Task: estimate the GLLB-SC result for tetragonal BaFTe2Y [P4/mmm].
Answer: hole mass (harmonic mean over directions) 0.455 m_e

Task: estimate the revPBE0 result for černýite (copper cadmium tin sulphide).
Answer: calculated smallest direct gap 1.916 eV
In the lab, it shows a band gap of 1.29 eV (stannite, direct).

Q: What does DFT-r2SCAN give for cubic F6LiRb2Sc [Fm-3m] (constrained to the Rb2LiGaF6 lattice)?
A: The lowest optical phonon at the zone centre (negative if imaginary) is 113.4 cm⁻¹, the mean electronic relative permittivity is 2.281, the long-wavelength refractive index (mean over directions) is 1.510 and the birefringence (extraordinary less ordinary index) is 0.000.

Task: estimate the DFT-PBEsol result for high-pressure δ-divanadium pentoxide (+4.5% (010) biaxial strain).
Answer: static permittivity 122.1
As measured, unstrained V2O5 (Pmmn) has a static permittivity of 13.84.

Task: estimate the DFT-r2SCAN result for tetragonal AlCo2Ga5Ti4 [I4mm].
Answer: energy of formation -0.44 eV/atom

Task: estimate the DFT-PBEsol result for zinc blende ZnTe (+1.5% shear deformation between [110] and [001]) (remark: doubtful).
Answer: mean electronic relative permittivity 9.118 and long-wavelength refractive index (mean over directions) 3.020
Experiment gives unstrained ZnTe (cubic, point group -43m, F-43m) a refractive index of 3.01 (single crystal, at 616 nm). Experiment gives unstrained ZnTe (sphalerite, F-43m) an electronic permittivity of 7.28.

Task: estimate the DFT-PBEsol result for tetragonal CuPtSn2Sr [I-4m2] (remark: without LO-TO splitting).
Answer: top optical phonon 189 cm-1

Q: What does DFT-PBEsol give for orthorhombic GeHf2O8Sn [Cmm2]?
A: The volume is 11.6 Å³/atom.

Q: What does SevenNet-l3i5 (machine-learned potential) give for monoclinic Au3CoNi2O6 [C2/m] (remark: not the ground state)?
A: The shear modulus (Hill average) is 31.16 GPa, the Young's modulus (Hill average) is 86.51 GPa, the highest zone-centre vibration of the computed cell is 584.3 cm⁻¹, the Poisson's ratio (Hill average) is 0.388, the longitudinal speed of sound in a polycrystal is 4.137 km/s and the transverse speed of sound in a polycrystal is 1.769 km/s.

Task: estimate the DFT-HSE06 result for monoclinic CNNb2Ti2 [Pm].
Answer: calculated band gap 0.00 eV

Q: What does evGW@r2SCAN give for rhombohedral BiGaO3 [R3c]?
A: The calculated smallest direct gap is 4.658 eV.

Q: What does DFT-PBEsol give for orthorhombic BaN6 (barium diazide) [Fddd] (remark: doubtful)?
A: The hole mass (harmonic mean over directions) is 4.045 m_e.